An O atom (bonded to 3 In and 1 Zn; 2.57 Å from the defect) at an O vacancy (charge +2; the missing O was bonded to 1 In, 1 Ga and 2 Zn; nearest metals Zn at 1.6 Å, In at 2.3 Å, Zn at 2.3 Å, Ga at 2.7 Å and In at 3.4 Å) in melt-quenched amorphous InGaZnO₄ (quench rate 270 K/ps) was studied in HSE06 on r2SCAN geometries (remark: such values missed their lab check; a learned potential made the glass), where its ¹⁷O NMR quadrupolar coupling parameter C_Q equals 2.86 MHz. The reaction O-H* + O-MoCl4* → (O)2MoCl3* + HCl (later ligand exchange; following O-H* + MoCl5 → O-MoCl4* + HCl; the grafted Mo is bonded to one O and one OH of the surface) on amorphous SiO₂ with 4.1×10¹⁴ OH/cm² (1.45 nm² cell) was studied in transition-state theory on rev-vdW-DF2//r2SCAN+rVV10 (remark: r2SCAN+rVV10 missed its lab check on barriers; a higher saddle may lie on the way; one patch of a glass that a learned potential made; the products lie above the transition state), where its log10 k (k in s⁻¹) at 100 °C equals 6.6, its log10 k (k in s⁻¹) at 200 °C equals 7.7, its log10 k (k in s⁻¹) at 300 °C equals 8.5 and its log10 k (k in s⁻¹) at 400 °C equals 9.0.